DFT results

crystal & system & functional & remark & result \\
\hline
initially bare Cu(110), after adsorbing 22.3 F per nm² & reaction 1/2 F2(g) → F(surface), 0.72 nm² cell & r2SCAN+rVV10 & this method missed its lab check; a rebuilt layer, which a real surface needn't reach & mean reaction energy (from zero up to this coverage) -2.97 eV; mean reaction energy (from 16.7 per nm² up to this coverage) -2.79 eV \\
restructured a-Si$_3$N$_4$ with NH$_2$ and NH groups after substituting Cl for 1.7 NH$_2$ groups per nm² & reaction NH2(surface) + HCl(g) → Cl(surface) + NH3(g), surface unit cell of 1.16 nm² & r2SCAN+rVV10 & not checked against measurements; its edge-sharing tetrahedra may be unusually reactive; one patch of a glass that a learned potential made & mean reaction energy (from zero up to this coverage) -0.50 eV; mean reaction energy (from 0.9 per nm² up to this coverage) -0.43 eV \\
α-cristobalite SiO$_2$(101) with 4.9 Q3 silanols per nm² before adsorption, after taking up 4.9 HF per nm² & reaction HF(g) → HF(surface, split or whole), surface unit cell of 1.63 nm² & (RPA+rSE)@PBEsol//r2SCAN+rVV10 & not checked against measurements & mean reaction energy (from zero up to this coverage) -0.85 eV \\
F-covered Ru(0001) at a coverage of 1.3 F atoms/nm², starting from the clean surface & reaction 1/2 F2(g) → F(surface), surface unit cell of 0.76 nm² & RPBE//r2SCAN+rVV10 & r2SCAN+rVV10 missed its lab check & mean reaction energy (from zero up to this coverage) -2.74 eV \\
initially bare Si0.5Ge0.5(100), with buckled dimers (p(2×2)), after adsorbing 16.3 F per nm² & reaction HF(g) → F(surface) + 1/2 H2(g), surface unit cell of 1.23 nm² & HSE06//r2SCAN+rVV10 & r2SCAN+rVV10 missed its lab check on metals; a rebuilt layer, which a real surface needn't reach; one random arrangement of the alloy & mean reaction energy (from zero up to this coverage) -1.33 eV \\
fluorinated bixbyite In$_2$O$_3$(111), 3.4 bridging F nm⁻², after 1.7 O nm⁻² were each replaced by 2 F & reaction O(surface) + F2(g) → 2 F(surface) + 1/2 O2(g), surface unit cell of 1.78 nm² & rev-vdW-DF2//r2SCAN+rVV10 & not checked against measurements & mean reaction energy (from zero up to this coverage) -4.19 eV \\
F-covered Al(110) at a coverage of 6.7 F atoms/nm², starting from the clean surface & reaction HF(g) → F(surface) + 1/2 H2(g), surface unit cell of 0.90 nm² & r2SCAN+rVV10 & this method missed its lab check; a rebuilt layer, which a real surface needn't reach & mean reaction energy (from zero up to this coverage) -2.00 eV \\
F-covered Ir(111) at a coverage of 1.3 F atoms/nm², starting from the clean surface & reaction 1/2 F2(g) → F(surface), surface unit cell of 0.76 nm² & r2SCAN+rVV10 & this method missed its lab check & mean reaction energy (from zero up to this coverage) -2.65 eV \\
initially bare Ni(111), after adsorbing 4.8 S per nm² & reaction S(g) → S(surface), 0.62 nm² cell & r2SCAN+rVV10 & this method missed its lab check & mean reaction energy (from zero up to this coverage) -5.32 eV \\
hydroxylated bixbyite Y$_2$O$_3$ (111) slab, 3.1 bridging OH per nm², 2.1 OH per nm² replaced by Cl & reaction OH(surface) + HCl(g) → Cl(surface) + H2O(g), surface unit cell of 1.94 nm² & HSE06//r2SCAN+rVV10 & not checked against measurements & mean reaction energy (from zero up to this coverage) -0.93 eV; mean reaction energy (from 1.0 per nm² up to this coverage) -0.76 eV \\
clean RuAl(110) surface after uptake of 1.0 O atoms/nm² & reaction H2O(g) → O(surface) + H2(g), surface unit cell of 1.00 nm² & r2SCAN+rVV10 & this method missed its lab check; r2SCAN+rVV10's magnetism here may be an artefact & mean reaction energy (from zero up to this coverage) -0.79 eV \\
N-covered Mo(100) at a coverage of 15.2 N atoms/nm², starting from the clean surface & reaction NH3(g) → N(surface) + 3/2 H2(g), surface unit cell of 0.79 nm² & r2SCAN+rVV10 & this method missed its lab check; a rebuilt layer, which a real surface needn't reach; r2SCAN+rVV10's magnetism here may be an artefact & mean reaction energy (from zero up to this coverage) -0.60 eV \\
initially clean m-HfO$_2$(001) with 11.4 HCl/nm² adsorbed (rearranged structure) & reaction HCl(g) → HCl(surface, split or whole), surface unit cell of 1.05 nm² & RPBE//r2SCAN+rVV10 & not checked against measurements; a rebuilt layer, which a real surface needn't reach & mean reaction energy (from zero up to this coverage) -0.66 eV; mean reaction energy (from 8.5 per nm² up to this coverage) -0.94 eV \\
clean NiAl(110) surface after uptake of 26.0 F atoms/nm² & reaction 1/2 F2(g) → F(surface), surface unit cell of 0.92 nm² & rev-vdW-DF2//r2SCAN+rVV10 & r2SCAN+rVV10 missed its lab check; a rebuilt layer, which a real surface needn't reach & mean reaction energy (from zero up to this coverage) -4.25 eV; mean reaction energy (from 17.3 per nm² up to this coverage) -4.25 eV \\
AlN(0001) having three Al–NH$_2$ and one Al–NH$_3$ per four top-layer Al atoms, with 1.0 Al–NH$_2$ per nm² then converted to Al–Cl & reaction NH2(surface) + 1/2 Cl2(g) → Cl(surface) + 1/2 N2(g) + H2(g), surface unit cell of 1.00 nm² & rev-vdW-DF2//r2SCAN+rVV10 & not checked against measurements; the polar slab has an unscreened field & mean reaction energy (from zero up to this coverage) -1.11 eV \\
initially bare m-ZrO$_2$(-111) at an oxygen replacement density of 1.5 nm⁻², with 2 Br taking the place of each O & reaction O(surface) + Br2(g) → 2 Br(surface) + 1/2 O2(g), surface unit cell of 1.33 nm² & HSE06//r2SCAN+rVV10 & not checked against measurements & mean reaction energy (from zero up to this coverage) -0.47 eV \\
rearranged form of hydroxylated hexagonal La2O3(0001), with OH, after replacing 10.0 OH per nm² by Br & reaction OH(surface) + 1/2 Br2(g) → Br(surface) + 1/2 O2(g) + 1/2 H2(g), 1.20 nm² cell & RPBE//r2SCAN+rVV10 & not checked against measurements; a rebuilt layer, which a real surface needn't reach & mean reaction energy (from zero up to this coverage) 1.04 eV \\
restructured clean β-Ga$_2$O$_3$(010) after O-to-Cl exchange of 5.1 O nm⁻² at 2 Cl per O removed & reaction O(surface) + 2 HCl(g) → 2 Cl(surface) + H2O(g), surface unit cell of 1.37 nm² & rev-vdW-DF2//r2SCAN+rVV10 & not checked against measurements; a rebuilt layer, which a real surface needn't reach & mean reaction energy (from zero up to this coverage) -1.73 eV; mean reaction energy (from 2.9 per nm² up to this coverage) -1.25 eV \\
clean GaAs(110) surface after uptake of 13.3 Cl atoms/nm² & reaction 1/2 Cl2(g) → Cl(surface), surface unit cell of 1.35 nm² & RPBE//r2SCAN+rVV10 & r2SCAN+rVV10 missed its lab check on metals; a rebuilt layer, which a real surface needn't reach & mean reaction energy (from zero up to this coverage) -1.19 eV; mean reaction energy (from 11.8 per nm² up to this coverage) -0.81 eV \\
Si(111), with one H on each top Si atom, after replacing 7.8 H per nm² by F & reaction H(surface) + 1/2 F2(g) → F(surface) + 1/2 H2(g), 1.15 nm² cell & r2SCAN+rVV10 & this method missed its lab check on metals & mean reaction energy (from zero up to this coverage) -3.79 eV \\
O-covered Rh(100) at a coverage of 20.9 O atoms/nm², starting from the clean surface & reaction 1/2 O2(g) → O(surface), surface unit cell of 1.15 nm² & RPBE//r2SCAN+rVV10 & r2SCAN+rVV10 missed its lab check; a rebuilt layer, which a real surface needn't reach; its electronic state is in doubt; r2SCAN+rVV10's magnetism here may be an artefact; this coverage is unstable against its neighbours, or a lower structure was missed & mean reaction energy (from zero up to this coverage) -0.89 eV; mean reaction energy (from 13.9 per nm² up to this coverage) -0.33 eV \\
initially clean α-Al$_2$O$_3$(0001) surface after adsorption of 0.7 HCl molecules per nm² & reaction HCl(g) → HCl(surface, split or whole), surface unit cell of 1.37 nm² & RPBE//r2SCAN+rVV10 & not checked against measurements & mean reaction energy (from zero up to this coverage) -1.81 eV \\
MgO(111) pre-hydroxylated to 13.1 bridging OH/nm², with 13.1 OH/nm² subsequently displaced by Cl & reaction OH(surface) + HCl(g) → Cl(surface) + H2O(g), surface unit cell of 0.92 nm² & rev-vdW-DF2//r2SCAN+rVV10 & not checked against measurements; a rebuilt layer, which a real surface needn't reach & mean reaction energy (from zero up to this coverage) 0.28 eV; mean reaction energy (from 9.8 per nm² up to this coverage) 0.11 eV \\
H-covered Pt(111) at a coverage of 11.2 H atoms/nm², starting from the clean surface & reaction H(g) → H(surface), surface unit cell of 0.80 nm² & RPBE//r2SCAN+rVV10 & r2SCAN+rVV10 missed its lab check; r2SCAN+rVV10's magnetism here may be an artefact & mean reaction energy (from zero up to this coverage) -2.55 eV \\